Simulation summary

At the r2SCAN + T-matrix and Boltzmann transport level, an Ag atom occupying a C lattice site (AgC) in 3C-CSi (F-43m) (1E20 defects/cc, defect charge +3, free-carrier scattering off) (remark: this method missed its lab check on dopants that give free carriers) shows an average inverse relaxation time for phonon-defect scattering at 2 THz (mass term only) of 0.97 ns⁻¹, an average inverse relaxation time for phonon-defect scattering at 3 THz (mass term only) of 7.6 ns⁻¹, an average inverse relaxation time for phonon-defect scattering at 4 THz (mass term only) of 51 ns⁻¹, an average inverse relaxation time for phonon-defect scattering at 6 THz (mass term only) of 350 ns⁻¹, an average inverse relaxation time for phonon-defect scattering at 8 THz (mass term only) of 88 ns⁻¹ and an average inverse relaxation time for phonon-defect scattering at 12 THz (mass term only) of 71 ns⁻¹.